First-principles data

InGaAlN3 (No. 156) (-1% axial strain in the [0001] direction) was studied in r2SCAN, where its volume equals 12.4 Å³/atom.